DFT results

GGA-PBEsol gives a neutral vanadium vacancy defect in VTa5CN5 (#156) (periodic cell with 48 atoms) a N(E) within ~0.4 eV of EF of 0.370 states/eV per atom, a degree of spin polarisation around EF of 8.57 %, a total magnetic moment per cell of 1.116 μ_B and a max. atomic spin moment ms of 0.318 μ_B.